Computed values

ZnTe [F-43m], Mg on Zn's site; DD-RSH-CAM; stable dopant charge state q (the only one) 0.00 e
ordered In0.125Al0.875N [Cm], gallium incorporated on the indium sublattice, alloy with an ordered atomic arrangement; HSE; stable dopant charge state q (the only one) 0.00 e
cubic perovskite strontium titanium oxide, aluminum incorporated on the titanium sublattice; r2SCAN with HSE06 band edges (remark: a further charge may be stable; this method missed its lab check); stable dopant charge state q (the only one) -1 e
indium(III) arsenide (InAs), boron incorporated on the indium sublattice; DD-RSH-CAM (remark: this method missed its lab check); stable dopant charge state q (the only one) 0.00 e
HfZrO4 [P-1], Ga on Hf's site, an ordered alloy; r2SCAN with HSE06 band edges (remark: a further charge may be stable; this method missed its lab check); stable dopant charge state q (the only one) -1 e
wurtzite cadmium(II) sulfide, magnesium incorporated on the cadmium sublattice; r2SCAN+rVV10 with HSE06 band edges; stable dopant charge state q (the only one) 0.00 e
ordered Mg0.75Cd0.25Te [P-43m], manganese incorporated on the cadmium sublattice, alloy with an ordered atomic arrangement; DD-RSH-CAM (remark: this method missed its lab check); stable dopant charge state q (the only one) 0.00 e
4H-silicon carbide, tin incorporated on the silicon sublattice, at the 2b Wyckoff position with 4 C nearest neighbours, average distance 1.89 Å; r2SCAN with HSE06 band edges; stable dopant charge state q (the only one) 0.00 e
zinc-blende Ge0.5Si0.5, tungsten incorporated on the silicon sublattice; DD-RSH-CAM; stable dopant charge state q (the only one) 0.00 e
α-quartz silicon dioxide, argon interstitial; r2SCAN with HSE06 band edges (remark: a lower state may be missing); stable dopant charge state q (the only one) 0.00 e
zinc-blende GaSb [F-43m], interstitial O; r2SCAN+rVV10 with HSE06 band edges (remark: a lower state may be missing; a further charge may be stable); stable dopant charge state q (the only one) 0.00 e
HfO2 [Pca21], interstitial Na; DD-RSH-CAM (remark: the carriers may be the host's own; a lower state may be missing; a further charge may be stable; this method missed its lab check); stable dopant charge state q (the only one) 1 e
Pb2ZrTiO6 [R3m], Cl on O's site, on the 9b site with 1 Ti + 1 Zr neighbours at a mean 2.05 Å; r2SCAN with HSE06 band edges (remark: a further charge may be stable; this method missed its lab check); stable dopant charge state q (the only one) 1 e
α-stannous oxide, zinc incorporated on the tin sublattice; DD-RSH-CAM (remark: this method missed its lab check); stable dopant charge state q (the only one) 0.00 e
zinc-blende CdTe [F-43m], Fe on Cd's site; HSE (remark: this method missed its lab check); stable dopant charge state q (the only one) 0.00 e
zinc(II) oxide (ZnO), strontium incorporated on the zinc sublattice; HSE; stable dopant charge state q (the only one) 0.00 e